{"formula": "ordered ScSbS₁.₅Se₁.₅", "sg": "R3m", "case": "at 1 GPa", "xc": "PBE+D3(BJ)", "lattice constant a [Å]": 3.829, "lattice constant c [Å]": 54.12, "density [g/cm³]": 4.832, "mean distance to the nearest neighbour [Å]": 2.630, "mean distance from the Sc site to its 6 nearest neighbours [Å]": 2.673}
{"formula": "Co₂PdNiGe₄", "sg": "Pm", "xc": "DFT (PBEsol)", "volume [Å³ per atom]": 13.6}